Calculated properties

W3Mo2 (C2/m), (100) surface, 13.0 Å film
functional: DFT-r2SCAN
remark: doubtful: it includes the strain energy of another functional's geometry
surface formation energy: 3.68 J/m2

Ni2GeSi (P2_1/m), (010)-oriented surface, slab thickness = 3.4 Å
functional: PET-OMat-S (machine-learned potential)
surface formation energy: 1.28 J/m2